DFT results

compound, system, functional, remark, quadrupole coupling C_Q of ¹⁷O [MHz]
amorphous oxide with a metal composition of In:Ga:Zn = 2:2:1, "O atom (bonded to 2 In and 1 Ga at 1.83 to 2.24 Å), quenched structure 2, no defects", HSE06 on r²SCAN geometries, "such values missed their lab check; a learned potential made the glass; the sign means little, as η is near 1", 3.87
a-InGaZnO4 cooled at a rate of 270 × 10¹² K/s, "O atom (bonded to 1 In and 2 Ga; 3.91 Å from the defect) at an O vacancy holding two H (charge 0; as two H on metals; the missing O was bonded to 2 In, 1 Ga and 1 Zn; nearest metals Ga at 1.8 Å, In at 2.2 Å, In at 2.3 Å, Zn at 2.3 Å and In at 3.6 Å)", LAK on r²SCAN geometries, such values missed their lab check; a learned potential made the glass, 5.82